- Ca2Ag2F7 (space group C2/m): DFT-r2SCAN electrons per atom (filled shells, Ag 4d) 9.6, band centre from the Fermi level (filled shells, Ag 4d) -2.10 eV, electrons per atom (filled shells, F 2p) 5.7, band centre from the Fermi level (filled shells, F 2p) -3.24 eV
- CaAsP (space group Pm): DFT-r2SCAN elastic constant (C11) 94.0 GPa, elastic constant (C12) 37.9 GPa, elastic constant (C13) 29.1 GPa, elastic constant (C22) 137 GPa, elastic constant (C23) 33.2 GPa, elastic constant (C33) 82.9 GPa
- NdH2Br (space group R-3m): r2SCAN+rVV10 electron density of states mass 2.8 m_e, effective density of conduction states at 300 K 1.2e+20 per cm³, distance to the next conduction band 0.27 eV, hole mass 0.29 m_e, hole density of states mass 0.73 m_e, effective density of valence states at 300 K 1.6e+19 per cm³
- VB2O4 (space group C2/c): r2SCAN+U shifted to the HSE06 gap onset of direct absorption at 1 per μm 4.95 eV, calculated onset above band gap 0.09 eV, onset of direct absorption at 10 per μm 5.79 eV, direct absorption at 589 nm 0.00 per μm, efficiency of an ideal solar cell 0.5 μm thick by direct absorption 0.0 %
- Hf4AlC2 (space group Cmcm): DFT-r2SCAN electrons per atom (filled shells, Hf 5d) 2.9, band centre from the Fermi level (filled shells, Hf 5d) -2.51 eV, electrons per atom (filled shells, Al 3p) 2.4, band centre from the Fermi level (filled shells, Al 3p) -2.20 eV, electrons per atom (filled shells, C 2p) 3.3, band centre from the Fermi level (filled shells, C 2p) -3.19 eV
- Ru2VGa (space group P4/mmm): DFT-r2SCAN field gradient Vzz (Ru) -3.70 ×10²¹ V/m², field gradient's asymmetry (Ru) 0.00, quadrupole coupling size (Ru) 41.2 MHz, highest NQR line (Ru) 12.3 MHz, field gradient Vzz (V) 2.00 ×10²¹ V/m², field gradient's asymmetry (V) 0.00
- Ba3In4Sn4 (space group Immm): DFT-r2SCAN permittivity at 633 nm (ε1) -2.2, permittivity at 633 nm (ε2) 22
- NbRuRhIr (space group Pmmm): DFT-r2SCAN absorption of a small sphere in water (400 to 700 nm) 6.1 μm²/μm³, absorption of a small sphere in water (700 to 1350 nm) 3.5 μm²/μm³
- Tl3BiPu3Se8 (space group R-3m): r2SCAN+rVV10 sizes of spin moments (with spin-orbit coupling, Pu) 4.43 μB
- LiSmP4O12 (space group C2/c): r2SCAN shifted to the HSE06 gap refractive index at 589 nm (along b) 1.61, refractive index at 589 nm (nearly perpendicular to the bc plane) 1.61, refractive index at 589 nm (at 3° from c) 1.64
- C5H10N2O5 (space group C2/c): r2SCAN+rVV10 electron density of states mass 6.8 m_e, effective density of conduction states at 300 K 4.5e+20 per cm³, distance to the next conduction band 0.05 eV, hole mass 19 m_e, hole density of states mass 17 m_e, effective density of valence states at 300 K 1.8e+21 per cm³
- Ni3AlSi2 (space group P-3m1): DFT-r2SCAN states at the Fermi level per eV per atom of its element (Ni 3d) 0.20, states at the Fermi level per eV per atom of its element (Al 3p) 0.13, states at the Fermi level per eV per atom of its element (Si 3p) 0.18
- Mg30ZnFeO32 (space group P4/mmm): r2SCAN+U nearest neighbours (Mg–O) 2.05 Å, nearest neighbours (Fe–O) 2.13 Å, nearest neighbours (Zn–O) 2.13 Å
- Y2RhSn (space group P2_1/m): DFT-r2SCAN electrons per atom (filled shells, Sn 5p) 3.1, band centre from the Fermi level (filled shells, Sn 5p) -2.31 eV
- CsKReF6 (space group P-31c): DFT-r2SCAN field gradient Vzz (Cs) -0.125 ×10²¹ V/m², field gradient's asymmetry (Cs) 0.00, quadrupole coupling size (Cs) 0.010 MHz, highest NQR line (Cs) 0.002 MHz, field gradient Vzz (K) 2.17 ×10²¹ V/m², field gradient's asymmetry (K) 0.00
- Cs2RbVCl6 (space group Fm-3m): r2SCAN+U+rVV10 mean Bader basin volume (Cs) 41.1 Å³, mean Bader basin volume (Rb) 24.8 Å³, mean Bader basin volume (V) 9.2 Å³, mean Bader basin volume (Cl) 33.5 Å³